First-principles data

1. excess Rh atom in borophosphosilicate glass with B/Si = 3/14 and P/Si = 2/14, E_F = (E_VBM + E_CBM)/2: DD-PBE0 on r2SCAN geometries (remark: not checked against measurements; the glass is a bond-switching model) stable charge state q 1 e
2. a-In–Ga–Zn–O with cation ratio In:Ga:Zn = 1:2:1, In atom (with a share of the trapped electrons; neighbours O at 2.07, 2.16 and 2.23 Å; nearest metal Ga at 2.64 Å; 1.25 Å from the defect) at an O vacancy (charge 0; the missing O was bonded to 1 In, 1 Ga and 1 Zn; nearest metals In at 1.3 Å, Ga at 1.7 Å, Zn at 3.2 Å, In at 3.4 Å and Zn at 3.5 Å): r2SCAN ΔSCF (remark: not checked against measurements; a learned potential made the glass; includes a lasting rearrangement of the glass) E_B(In 3d) − ⟨E_B(In 3d, defect-free film)⟩ 0.23 eV
3. AlAs (F-43m) with Mg on 3.12% of the Al sites (6.8×10²⁰ cm⁻³), periodic array of neutral dopants, at the undoped r2SCAN lattice, no spin-orbit coupling: LAK on r2SCAN geometries (remark: not checked against measurements) ΔE_V on doping (host-core aligned) 0.081 eV, band-unfolding weight of the VBM state 93 %, Mg contribution to the valence band maximum 0.8 %, CBM energy of the doped crystal relative to the pristine CBM, after alignment at the host cores 0.049 eV, spectral weight retained by the conduction band edge 99 %, magnesium character of the conduction band edge 0.4 %
4. InAlP2 (P-4m2) containing 1.4×10²¹ Be atoms/cm³ in place of 12.5% of the In atoms, neutral dopants arranged periodically in an ordered alloy, fixed undoped r2SCAN cell, without spin-orbit interaction: r²SCAN (remark: the same calculation in HSE06 missed its lab check) calculated energy gap change of the dopant-free host with an equal number of holes in a homogeneous neutralizing background 0.054 eV, m*_h,opt of the undoped host at matched carrier density with jellium compensation 0.702 m_e, unscreened plasmon energy of the undoped host at matched hole density in a homogeneous neutralizing background 1.63 eV